DFT results

cubic AlAs, Nᵢ center / HSE06 / distance between N and its nearest neighbor As in the +1 charge state 1.78 Å / distance between N and its nearest neighbor Al in the 0 charge state 1.82 Å / distance between N and its nearest neighbor Al in the -1 charge state 1.77 Å / distance between N and its nearest neighbor Al in the -3 charge state 1.90 Å